DFT results

Q: What does DFT (PBE) give for the fcc metallic rhodium(111) surface (4.4 Å slab)?
A: The DOS near EF (about ±0.2 eV) is 1.862 states/eV per atom.

Q: What does RPBE give for cubic LiPd₂Sn in Fm-3m, no. 225?
A: The DOS near EF (about ±0.2 eV) is 0.397 states/eV per atom and the mean Fermi speed is 8.800 10⁵ m/s.

Task: estimate the DFT (PBEsol) result for the tetragonal Bi₂Pd(100) surface (8.4 Å slab).
Answer: DOS near EF (about ±0.2 eV) 0.515 states/eV per atom

Task: estimate the rSCAN result for a (001) film of TiRuGe (about 12 Å thick (on the ordered crystal's own axes)).
Answer: DOS near EF (about ±0.2 eV) 0.418 states/eV per atom

Task: estimate the DFT-LDA result for the MnP-type nickel monosilicide(001) surface in Pnma, no. 62 (11.2 Å slab).
Answer: DOS near EF (about ±0.2 eV) 0.410 states/eV per atom

Task: estimate the DFT-LDA result for the (010) surface of Ti3Cr3S in Cm (7.6 Å film) (remark: doubtful).
Answer: DOS near EF (about ±0.2 eV) 1.197 states/eV per atom

Q: What does DFT (PBE) give for Ti2CN in R-3m?
A: The DOS near EF (about ±0.2 eV) is 0.327 states/eV per atom and the mean Fermi speed is 6.058 10⁵ m/s.

Task: estimate the DFT-LDA result for anti-NiAs-type niobium mononitride.
Answer: DOS near EF (about ±0.2 eV) 0.212 states/eV per atom and mean Fermi speed 4.412 10⁵ m/s

Task: estimate the r2SCAN meta-GGA result for the orthorhombic W₃Re(010) surface in Immm, no. 71 (8.9 Å slab).
Answer: DOS near EF (about ±0.2 eV) 0.868 states/eV per atom

Task: estimate the DFT-LDA result for the (010) surface of NbMn in Cmmm (11.1 Å film).
Answer: DOS near EF (about ±0.2 eV) 1.176 states/eV per atom, spin polarization near the Fermi level 17.41 % and maximum local spin moment 1.266 Bohr magnetons

Task: estimate the AM05 result for the (110) surface of V5S4 in I4/m (12.5 Å film).
Answer: DOS near EF (about ±0.2 eV) 0.877 states/eV per atom

Q: What does DFT (PBE) give for TaNbW2Mo2 in Amm2?
A: The DOS near EF (about ±0.2 eV) is 0.478 states/eV per atom.